At the r2SCAN+D3(BJ) level, Y2RhSn (P21/m) shows a density of states within about 0.2 eV of the Fermi level of 0.439 states/eV per atom.
According to r2SCAN, the (110) surface of Au₅Ga₂Zn₂ (C2/m) (7.8 Å slab) has a density of states within about 0.2 eV of the Fermi level of 0.305 states/eV per atom.
At the HSE06 level, the (10-10) surface of GeNi₂Zn₂ (P-3m1) (10.2 Å slab) shows a density of states within about 0.2 eV of the Fermi level of 0.292 states/eV per atom.
According to PBEsol, the (11-20) surface of Sr2Ca4La (P3m1) (9.7 Å film) has a density of states within about 0.2 eV of the Fermi level of 1.532 states/eV per atom.